Computed values

Within optB88-vdW, ordered Cu3Al0.5Ga0.5 (#25) is found to have a cell volume per atom of 12.5 Å³/atom.
In2Ga3AlAs6 (#8) ((001) in-plane biaxial strain of +0.5%) was studied in PBE+D3(BJ), where its calculated band gap equals 0.30 eV.
In the lab, Cu2Se (α, Fm-3m) at ambient pressure shows a band gap of 1.25 eV. Cu2Se (Pn-3m) (at 1.5 GPa) was studied in revPBE, where its calculated minimum vertical band gap equals 1.751 eV.
SnGeSi4O12 (#5) ((001) in-plane biaxial strain of -0.8%) was studied in DFT-PBEsol (remark: doubtful), where its reciprocal of the direction-averaged inverse hole effective mass equals 3.958 m_0.